Computed values

| formula | symmetry | theory | result |
|---|---|---|---|
| ScRhAs | P-62m | r2SCAN meta-GGA | magnetization M 0.00 μB/atom |
| LiMgVO4 | I-4 | r2SCAN+D3 | crystallographic density Dx 2.73 g/cm^3; energy relative to competing phases 117 meV per atom |